Simulation summary

Compound	System	Functional	Remark	Surface segregation energy from the 6th atomic layer, negative if favorable [eV]	Energy change on moving the atom from the sixth layer to the second layer [eV]	Segregation energy, 6th atomic layer → 3rd atomic layer (negative = favourable) [eV]	ΔE_seg (L6 → L4), <0 favourable [eV]
clean GaSb (110) facet	neutral Te atom on Sb's site, 1.58 nm² cell	rev-vdW-DF2//r2SCAN+rVV10	r2SCAN+rVV10 missed its lab check; may include the trapping of the dopant's carrier	-0.50	-0.13	0.01	0.02
clean AlAs (110) facet	neutral Sn atom on Al's site, 1.36 nm² cell	rev-vdW-DF2//r2SCAN+rVV10	r2SCAN+rVV10 missed its lab check	-1.06	-0.37	-0.29	-0.19